Computed values

Calculations on Ba$_{2}$CuPd (P2$_{1}$/m, no. 11) with DFT-r2SCAN yield a mean Ba Bader volume of 32.0 Å3, a mean Pd Bader volume of 34.1 Å3 and a mean Cu Bader volume of 28.5 Å3. With DFT-r2SCAN, we obtain for HfIn$_{2}$ (Cmmm, no. 65) a mean Hf Bader volume of 18.1 Å3 and a mean In Bader volume of 23.6 Å3. Calculations on IrMg$_{5}$Pd$_{4}$ (P4/mmm, no. 123) with DFT-r2SCAN yield a mean Mg Bader volume of 5.3 Å3, a mean Ir Bader volume of 26.8 Å3 and a mean Pd Bader volume of 25.3 Å3. Calculations on Al$_{2}$Cu$_{2}$Sc (I4/mmm, no. 139) with DFT-r2SCAN yield a mean Sc Bader volume of 12.3 Å3, a mean Cu Bader volume of 23.9 Å3 and a mean Al Bader volume of 9.7 Å3. Calculations on Ho$_{2}$O$_{3}$ (C2/m, no. 12) with DFT-r2SCAN yield a mean Ho Bader volume of 13.0 Å3 and a mean O Bader volume of 13.7 Å3. Calculations on Cl$_{17}$Mo$_{6}$P (Imm2, no. 44) with r2SCAN+U+rVV10 yield a mean Mo Bader volume of 13.4 Å3, a mean P Bader volume of 22.2 Å3 and a mean Cl Bader volume of 28.2 Å3. With DFT-r2SCAN, we obtain for Zr4ON (C2/c) a mean Zr Bader volume of 18.4 Å3, a mean O Bader volume of 10.8 Å3 and a mean N Bader volume of 12.4 Å3. With DFT-r2SCAN, we obtain for La$_{4}$Rh$_{2}$Zn$_{5}$ (P2/m, no. 10) a mean La Bader volume of 23.7 Å3, a mean Rh Bader volume of 23.2 Å3 and a mean Zn Bader volume of 23.5 Å3. Calculations on AuInPtSc (F$\bar{4}$3m, no. 216) with DFT-r2SCAN yield a mean Sc Bader volume of 10.4 Å3, a mean Pt Bader volume of 23.9 Å3, a mean Au Bader volume of 22.6 Å3 and a mean In Bader volume of 16.4 Å3. Calculations on CoGeO$_{3}$ (R$\bar{3}$, no. 148) with r2SCAN+U yield a mean Co Bader volume of 9.2 Å3, a mean Ge Bader volume of 6.2 Å3 and a mean O Bader volume of 11.3 Å3. With DFT-r2SCAN, we obtain for AgMgPtZr (F$\bar{4}$3m, no. 216) a mean Mg Bader volume of 5.7 Å3, a mean Zr Bader volume of 13.9 Å3, a mean Pt Bader volume of 29.6 Å3 and a mean Ag Bader volume of 22.6 Å3. Calculations on Ba3SrBr8 (I4/mmm) with r2SCAN+rVV10 yield a mean Ba Bader volume of 27.4 Å3, a mean Sr Bader volume of 20.2 Å3 and a mean Br Bader volume of 39.6 Å3. With DFT-r2SCAN, we obtain for RhSi$_{2}$Ti (Pnma, no. 62) a mean Ti Bader volume of 10.2 Å3, a mean Rh Bader volume of 18.1 Å3 and a mean Si Bader volume of 13.9 Å3. With DFT-r2SCAN, we obtain for BMn$_{2}$Pt$_{6}$ (Fm$\bar{3}$m, no. 225) a mean Mn Bader volume of 10.5 Å3, a mean Pt Bader volume of 17.6 Å3 and a mean B Bader volume of 4.7 Å3. Calculations on Cs2PdF4 (P4/mmm) with DFT-r2SCAN yield a mean Cs Bader volume of 34.5 Å3, a mean Pd Bader volume of 19.8 Å3 and a mean F Bader volume of 15.9 Å3. Calculations on CsDyI$_{6}$Pb (P312, no. 149) with r2SCAN+rVV10 yield a mean Cs Bader volume of 41.5 Å3, a mean Pb Bader volume of 26.9 Å3, a mean Dy Bader volume of 17.4 Å3 and a mean I Bader volume of 55.8 Å3. Calculations on MgPdSc (P$\bar{6}$2m, no. 189) with DFT-r2SCAN yield a mean Sc Bader volume of 12.8 Å3, a mean Mg Bader volume of 7.0 Å3 and a mean Pd Bader volume of 37.7 Å3. With DFT-r2SCAN, we obtain for AgBa$_{8}$Cu$_{2}$ (C2/m, no. 12) a mean Ba Bader volume of 52.7 Å3, a mean Cu Bader volume of 46.7 Å3 and a mean Ag Bader volume of 57.9 Å3. With DFT-r2SCAN, we obtain for K2LiBP2O8 (P21/c) a mean K Bader volume of 19.7 Å3, a mean Li Bader volume of 3.1 Å3, a mean B Bader volume of 1.1 Å3, a mean P Bader volume of 2.8 Å3 and a mean O Bader volume of 16.2 Å3. Calculations on ordered ZnSn$_{0.5}$Si$_{0.5}$P$_{2}$ (I$\bar{4}$, no. 82) with DFT-r2SCAN yield a mean Zn Bader volume of 14.6 Å3, a mean Sn Bader volume of 21.3 Å3, a mean Si Bader volume of 9.0 Å3 and a mean P Bader volume of 26.5 Å3. With DFT-r2SCAN, we obtain for Au$_{3}$In$_{4}$Sr (P4/mmm, no. 123) a mean Sr Bader volume of 20.5 Å3, a mean Au Bader volume of 28.5 Å3 and a mean In Bader volume of 22.3 Å3. With r2SCAN+U+rVV10, we obtain for Cl$_{6}$KPbV (P312, no. 149) a mean K Bader volume of 21.7 Å3, a mean Pb Bader volume of 24.6 Å3, a mean V Bader volume of 9.4 Å3 and a mean Cl Bader volume of 33.1 Å3. With DFT-r2SCAN, we obtain for MnSc$_{2}$Zn$_{6}$ (P$\bar{3}$m1, no. 164) a mean Sc Bader volume of 12.4 Å3, a mean Mn Bader volume of 16.4 Å3 and a mean Zn Bader volume of 17.6 Å3. Calculations on Pt$_{2}$SbSn (P$\bar{6}$m2, no. 187) with DFT-r2SCAN yield a mean Pt Bader volume of 21.6 Å3, a mean Sn Bader volume of 18.4 Å3 and a mean Sb Bader volume of 20.6 Å3. Calculations on CoTa (P6$_{3}$/mmc, no. 194) with DFT-r2SCAN yield a mean Ta Bader volume of 14.7 Å3 and a mean Co Bader volume of 13.1 Å3. With DFT-r2SCAN, we obtain for AsSeU (P4/nmm, no. 129) a mean U Bader volume of 20.4 Å3, a mean As Bader volume of 22.2 Å3 and a mean Se Bader volume of 26.8 Å3. Calculations on AsSc$_{2}$Te (R$\bar{3}$m, no. 166) with DFT-r2SCAN yield a mean Sc Bader volume of 11.8 Å3, a mean As Bader volume of 31.2 Å3 and a mean Te Bader volume of 37.0 Å3. With DFT-r2SCAN, we obtain for Cs2K2Au2O (C2/m) a mean Cs Bader volume of 37.7 Å3, a mean K Bader volume of 23.6 Å3, a mean Au Bader volume of 52.0 Å3 and a mean O Bader volume of 20.4 Å3. With r2SCAN+U, we obtain for Cs$_{2}$F$_{8}$KU (I$\bar{4}$m2, no. 119) a mean Cs Bader volume of 34.4 Å3, a mean K Bader volume of 21.2 Å3, a mean U Bader volume of 14.6 Å3 and a mean F Bader volume of 15.9 Å3. With DFT-r2SCAN, we obtain for AgLaO$_{2}$ (R$\bar{3}$m, no. 166) a mean Ag Bader volume of 27.8 Å3, a mean La Bader volume of 19.5 Å3 and a mean O Bader volume of 15.2 Å3. Calculations on AcO$_{5}$SbZn (C2/c, no. 15) with DFT-r2SCAN yield a mean Zn Bader volume of 10.9 Å3, a mean Ac Bader volume of 21.5 Å3, a mean Sb Bader volume of 8.9 Å3 and a mean O Bader volume of 14.0 Å3. Calculations on Rh$_{2}$Ta (I4$_{1}$/amd, no. 141) with DFT-r2SCAN yield a mean Ta Bader volume of 12.8 Å3 and a mean Rh Bader volume of 15.9 Å3.